DFT results

PET-OMAD-S (machine-learned potential) gives tetragonal CdMg2PI2Cl (P4/mmm) a formation energy of -0.75 eV/atom.